First-principles data

1. Ga1 N1, H atom occupying a N lattice site, charge state 0, off-center H resembling a vacancy-interstitial pair, defect density 1e20 cm⁻³: HSE06 (partly with r2SCAN force constants) + T-matrix and Boltzmann transport (remark: the same calculation in r2SCAN missed its lab check; from a small supercell, whose images affect the defect strongly) mean phonon relaxation rate due to defect scattering at 1 THz 0.54 ns⁻¹, mean phonon relaxation rate due to defect scattering at 1.5 THz 3.7 ns⁻¹, mean phonon relaxation rate due to defect scattering at 2 THz 20 ns⁻¹, mean phonon relaxation rate due to defect scattering at 3 THz 110 ns⁻¹, mean phonon relaxation rate due to defect scattering at 4 THz 73 ns⁻¹, mean phonon relaxation rate due to defect scattering at 6 THz 52 ns⁻¹
2. P1 Pt5 Sn1 (space group P4/mmm, #123), r2SCAN-relaxed structure: GGA-PBEsol (remark: the lattice has imaginary phonons at 295 K in one or more functionals) average carrier speed at the Fermi level 5.60 ×10⁵ m/s
3. alpha-Si3N4 (space group P31c), Nb on Si's site, on the 6c site with 4 N neighbours at a mean 1.74 Å: DD-RSH-CAM (remark: this method missed its lab check on levels) zero-phonon line (ZPL) for electron capture at q = +1 3.86 eV, relaxation energy for electron capture in charge state +1 0.74 eV, average phonon energy ⟨ħω⟩ for electron trapping at a defect of charge +1 115 meV, Huang–Rhys factor S (lower bound, electron capture, q = +1) 6.4, classical barrier for electron capture by multiphonon emission at a center of charge +1 3.30 eV, peak emission energy Eem for electron capture at charge +1 (if radiative) 3.12 eV
4. an isolated pair of neutral Mg and Kr atoms, lowest electronic state found, relative to the separate atoms: scalar-relativistic Hartree-Fock (remark: not checked against measurements) V(r = 0.2 Å) 8269.8 eV, V(r = 0.25 Å) 5189.4 eV, V(r = 0.3 Å) 3395.8 eV, V(r = 0.35 Å) 2311.4 eV, V(r = 0.4 Å) 1638.2 eV, V(r = 0.45 Å) 1205.2 eV